First-principles data

At the r²SCAN level, LuSF in R-3m shows an elastic constant (C11) of 165 GPa, an elastic constant (C12) of 52.0 GPa, an elastic constant (C13) of 48.9 GPa, an elastic constant (C33) of 183 GPa, an elastic constant (C44) of 30.4 GPa and an elastic constant (C14) of -12.3 GPa.
At the r2SCAN+rVV10 level, Ca(NH3BH3)2(BH4)2 in Aea2 shows a formation energy of -0.36 eV per atom.
According to r²SCAN, RuRh2Zn in P4/mmm has a reflectance (450 nm) of 72 %, a reflectance (550 nm) of 72 %, a reflectance (633 nm) of 70 % and a reflectance (650 nm) of 70 %.
According to r²SCAN, Tb6TcO12 in R-3, #148 has a formation energy of -3.41 eV per atom.
According to r²SCAN, YZr5Al3 in P63/mcm, #193 has a mean Bader charge (Y) of 1.09 e, a mean Bader charge (Zr) of 0.62 e and a mean Bader charge (Al) of -1.39 e.
According to r2SCAN+rVV10, CaScBi in I4/mmm, #139 has a magnetisation of 0.11 T and a spin polarisation at Fermi level of 54 %.
At the r2SCAN+rVV10 level, Mg(CH2N5)2·4H2O in P-1, #2 shows an electron effective mass of 4.30 electron masses.
According to r2SCAN shifted to the HSE06 gap + spin-orbit coupling, PaOSCl in R3m, #160 has a refractive index at long wavelengths of 2.46, an electronic permittivity of 6.06, a refractive index at 589 nm of 2.69, a birefringence at long wavelengths of 0.263, a birefringence at 589 nm of 0.364 and an onset of direct absorption at 1 per μm of 2.75 eV.
At the r²SCAN level, Sc2AuAl in P4/mmm, #123 shows an interband ε2 (0.5 eV) of 63, an interband ε2 (0.75 eV) of 34, an interband ε2 (1 eV) of 28, an interband ε2 (1.25 eV) of 20, an interband ε2 (1.5 eV) of 17 and an interband ε2 (2 eV) of 14.
At the r²SCAN level, Mg2HfIn3 in Cmmm, #65 shows an interband ε2 (3 eV) of 21 and an interband ε2 (5 eV) of 6.2.
According to r²SCAN, Ba3Zn2In2Sn4 in P-3m1 has a quadrupole coupling size (In) of 85.1 MHz and a highest NQR line (In) of 14.2 MHz.
At the HSE level, LiTl3F6 in Fm-3m, #225 shows a calculated band gap of 4.31 eV.